Computed values

According to optB86b-vdW, a 2D form of ordered AlTe0.5Se0.125S0.375 (remark: doubtful) has an electron affinity of 3.94 eV.
At the PBE level, a (11-20)-oriented surface of LaYO3 (P3m1) (3.8 Å thick film) shows an electron affinity of 1.56 eV.
At the PBE level, a (11-20)-oriented surface of ordered PbS0.5Se0.5 (R-3m) (4.2 Å thick film) shows an electron affinity of 3.11 eV.
According to r2SCAN+D3(BJ), a 2D form of hexagonal GaTe (4-layer stack) has an electron affinity of 4.19 eV.